Calculations on Au2H8Sn (#2) (-1.6% strain applied along the [100] axis) with rev-vdW-DF2 (remark: doubtful: the average over energy may be far from the value at the Fermi level itself, and can even change the other way) yield a D(E) averaged from about 0.4 eV below to about 0.4 eV above EF of 0.058 states/eV per atom.
With HISS, we obtain for AsMn8P2Sb5 (#8) a D(E) averaged from about 0.4 eV below to about 0.4 eV above EF of 0.352 states/eV per atom, a spin polarization near EF of -7.11 % and a maximum site-projected spin moment of 3.823 μB.
With optPBE-vdW, we obtain for AuCaGa (#62) a D(E) averaged from about 0.4 eV below to about 0.4 eV above EF of 0.503 states/eV per atom.
Calculations on BaMgAg2Al (C2) with N12 yield a D(E) averaged from about 0.4 eV below to about 0.4 eV above EF of 0.581 states/eV per atom.